First-principles data

Q: What does r²SCAN-D4/SMD//B3LYP-D4 give for the reaction of the F⁻ anion with Si(OSiH3)F2–OSiH3 (model compound for SiO2) that cleaves the Si–O linkage in water (1 M etchant, no further explicit water, associative path) (remark: this method missed its lab check; the change with temperature is unreliable; rough, as its top isn't a saddle; with so few waters the barrier may be far off)?
A: The log10 of the Eyring rate per bond in s⁻¹ (80 °C, 1 mol/L of etchant) is -4.5.

Task: estimate the PBE0-D3(BJ)/SMD//B3LYP-D4 result for the aqueous oxidation of the Si-Si bond of SiH2(SiH3)-SiH3 (a cluster model of silicon) by H2SO5 (3 further explicit waters, etchant at 1 mol/L, its parts already together, one-step oxidation) (remark: this method missed its lab check; another saddle is lower in this method).
Answer: log10 of the Eyring rate per bond in s⁻¹ (25 °C, 1 mol/L of preassociated etchant) -7.8

Q: What does LC-ωPBE-D3(BJ)/SMD//B3LYP-D4 give for the aqueous cleavage of the Si-O bond of Si(OH)3-OH by H3PO4 (6 further explicit waters, etchant at 1 mol/L, associative path) (remark: this method missed its lab check; the change with temperature is unreliable)?
A: The log10 of the Eyring rate per bond in s⁻¹ (80 °C, 1 mol/L of etchant) is 1.4 and the log10 of the Eyring rate per bond in s⁻¹ (160 °C, 1 mol/L of etchant) is 1.5.

Task: estimate the ωB97M-V/C-PCM//B3LYP-D4 result for the cleavage of the Si–O bond by H3PO4 in water for the Si(OSiH3)(OH)2-OSiH3 cluster model of SiO2 (1 M etchant, no further explicit water, associative path) (remark: this method missed its lab check; the change with temperature is unreliable).
Answer: log10 of the Eyring rate per bond in s⁻¹ (80 °C, 1 mol/L of etchant) -0.2 and log10 of the Eyring rate per bond in s⁻¹ (160 °C, 1 mol/L of etchant) 0.3

Task: estimate the ωB97M-V/SMD//B3LYP-D4 result for Ta–O scission by 2 HF(aq) in the TaO(OH)2-OTaO(OH)2 cluster representing Ta2O5 (pathway with the new ligand coordinating to the metal first, 3 additional explicit waters, preformed etchant complex at 1 mol/L) (remark: this method missed its lab check; rough, as its top isn't a saddle; the metal has fewer neighbors than in many solids, so may react far more easily than its film; the metal may hold too few waters; ωB97M-V's barriers on metals are below measured ones; forms with a further bridge, which can be much lower, were left out).
Answer: log10 of the Eyring rate per bond in s⁻¹ (25 °C, 1 mol/L of preassociated etchant) 0.6

Q: What does ωB97M-V/C-PCM//B3LYP-D4 give for Si–N bond cleavage in Si(CH2SiH3)(OH)2-NHSiH3 (SiCN cluster model) by HO2⁻ in aqueous solution with the anion's O–O bond left intact (extra explicit waters: 3, etchant: 1 M, mechanism: associative) (remark: this method missed its lab check; the change with temperature is unreliable; ωB97M-V's Si-N barriers are far below those from measured etch rates)?
A: The log10 of the Eyring rate per bond in s⁻¹ (80 °C, 1 mol/L of etchant) is 3.0.

Task: estimate the ωB97M-V/C-PCM//B3LYP-D4 result for the hydrolysis of the Si-H bond of SiH2(GeH3)-H (a cluster model of SiGe) by water assisted by H3PO4 in aqueous solution (explicit solvation by 3 extra waters, 1 molar etchant, direct channel, not via an adduct) (remark: this method missed its lab check; the change with temperature is unreliable).
Answer: log10 of the Eyring rate per bond in s⁻¹ (80 °C, 1 mol/L of etchant) -10.4 and log10 of the Eyring rate per bond in s⁻¹ (160 °C, 1 mol/L of etchant) -7.8

Q: What does LC-ωPBE-D3(BJ)/SMD//B3LYP-D4 give for cleavage of the gallium-nitrogen (Ga-N) bond of the GaN model cluster GaF2(H2O)-NHGa(OH)2(H2O) by H2O2 in water, the O-O bond of H2O2 remaining whole (3 added explicit waters, c(etchant) = 1 mol/L, via initial addition of the new group to the metal) (remark: this method missed its lab check; the change with temperature is unreliable; the metal has fewer neighbors than in many solids, so may react far more easily than its film; the metal may hold too few waters; ωB97M-V's barriers on metals are below measured ones; forms with a further bridge, which can be much lower, were left out)?
A: The log10 of the Eyring rate per bond in s⁻¹ (80 °C, 1 mol/L of etchant) is -0.9.